{"compound": "MgCdHgMnO4", "space_group": "Cm", "method": "DFT-r2SCAN", "remark": "not the ground state", "calculated band gap [eV]": 0.00}
{"compound": "MgCd2S2Se", "space_group": "#119", "method": "DFT-HSE06", "calculated band gap [eV]": 2.44}
{"compound": "Zr5MoSi4", "space_group": "#83", "method": "DFT (LDA)", "calculated band gap [eV]": 0.00}
{"compound": "NaLi2ScP2", "space_group": "#164", "method": "DFT-HSE06", "calculated band gap [eV]": 0.94}
{"compound": "Ca4Cu4As2BiSb", "space_group": "Imm2", "method": "HSEsol", "remark": "doubtful", "calculated band gap [eV]": 0.22}
{"compound": "La3TaO7", "space_group": "#20", "method": "evGW0@r2SCAN", "calculated band gap [eV]": 5.73, "measured": "La3TaO7 (orthorhombic weberite, Cmcm): band gap 4.6 eV"}
{"compound": "GaAsSe4", "space_group": "P-42c", "method": "HSE06+D3", "calculated band gap [eV]": 2.13}
{"compound": "Pb2Zn3S3Se2", "space_group": "#160", "method": "HISS+SOC", "calculated band gap [eV]": 1.39}
{"compound": "Ga2Al3As5", "space_group": "Cm", "system": "at 2 GPa", "method": "HISS+SOC", "calculated band gap [eV]": 2.18}
{"compound": "RbK2Br3", "space_group": "#164", "method": "GW (G0W0 from HSE06)", "calculated band gap [eV]": 7.42}
{"compound": "Co2Ir2Ni", "space_group": "#8", "method": "DFT (LDA)", "calculated band gap [eV]": 0.00}
{"compound": "TaRuN2", "space_group": "#51", "method": "HSE12+SOC", "calculated band gap [eV]": 0.00}
{"compound": "CaZn2GaAl", "space_group": "#44", "system": "in the unit cell of LaZn2GaAl", "method": "DFT (LDA)", "calculated band gap [eV]": 0.00}
{"compound": "MgGa2SnN4", "space_group": "#121", "method": "DFT-HSE06", "calculated band gap [eV]": 2.41}
{"compound": "Y2ScNa3O6", "space_group": "#12", "method": "DD-r2SCANH", "calculated band gap [eV]": 7.60}
{"compound": "gold(I) chloride (AuCl)", "space_group": "#141", "system": "-1.5% (001) biaxial strain", "method": "HSE06@PBE", "calculated band gap [eV]": 2.22}
{"compound": "PbSi7C8", "space_group": "#115", "method": "TASK", "calculated band gap [eV]": 1.26}
{"compound": "ordered Sc0.5Al0.5N", "space_group": "#129", "method": "M06-SX", "calculated band gap [eV]": 1.60}
{"compound": "VCu", "space_group": "#221", "system": "in the unit cell of VRu", "method": "HISS", "calculated band gap [eV]": 0.00}
{"compound": "ZrPtSSe3", "space_group": "#156", "method": "r2SCAN+D3(BJ)", "calculated band gap [eV]": 0.31}
{"compound": "Mg2OS", "space_group": "#59", "system": "2 GPa", "method": "DFT-HSE06", "calculated band gap [eV]": 4.35}
{"compound": "ordered In0.2Al0.8P", "space_group": "#160", "method": "DFT (LDA)", "calculated band gap [eV]": 1.02}
{"compound": "WMoRhAl9", "space_group": "P312", "method": "DFT-r2SCAN", "calculated band gap [eV]": 0.00}
{"compound": "YFe2Ga2C", "space_group": "#123", "system": "-1.5% (001) biaxial strain", "method": "DFT-HSE06", "calculated band gap [eV]": 0.00}